First-principles data

We ran hybrid DFT (HSE06) on tetragonal Cu2MnSiSe4 [I-42m] (biaxially strained by -0.8% in the (001) plane) and found that its calculated band gap is 1.85 eV.